Q: What does vdW-DF3-opt2 give for a thin film exposing the (100) face of Pd2Au6Al (roughly 14 angstroms thick, using the ordered phase's crystallographic axes, outermost gold atoms replaced by silver)?
A: The workfunction is 4.81 eV.

Q: What does r2SCAN+SOC give for the (100) surface of Ga2AsSb (P21) (11.4 Å film)?
A: The workfunction is 4.56 eV.

Q: What does PBEsol give for the (11-20) surface of YCu2As2 (P-3m1) (8.1 Å thin film)?
A: The workfunction is 4.39 eV.

Task: estimate the PBEsol result for a (110) film of ScHfZn2 (about 9 Å thick, with Ag for the outermost Hf).
Answer: workfunction 3.82 eV

Q: What does HSE12s give for the (110) surface of Li2PtAl (F-43m) (8.5 Å thin film)?
A: The workfunction is 3.91 eV.

Q: What does HISS give for the (10-11) surface of Co2ZnSn4 (R-3m) (3.6 Å film)?
A: The workfunction is 4.25 eV.

Q: What does HISS give for the (110) surface of Co4AgAl5 (P4/mmm) (8.0 Å thin film)?
A: The workfunction is 4.67 eV.

Task: estimate the HISS result for the (010) surface of Sr2ScZrO6 (P2_1/c) (5.8 Å thin film).
Answer: workfunction 6.87 eV